- moissanite-6H (SiC), initial space group P63mc, form 2: PET-MAD-S 1.6 (machine-learned potential) (remark: doubtful: it includes the strain energy of another functional's geometry) energy per atom referenced to the P-6m2 structure -518.7 meV/atom
- wurtzite BN: DFT-LDA (remark: doubtful: it includes the strain energy of another functional's geometry) energy per atom referenced to the P-6m2 structure -45.85 meV/atom